cubic Cu (copper) (Fm-3m) by PBEsol on rescaled r²SCAN geometries (remark: not checked against measurements) -> bulk ballistic conductance per area at 300 K (along [111]) 1.12 ×10¹⁵ S/m²
cubic Mo3Al (Pm-3n) by r²SCAN (remark: not checked against measurements) -> bulk ballistic conductance per area at 300 K (along [001]) 0.575 ×10¹⁵ S/m²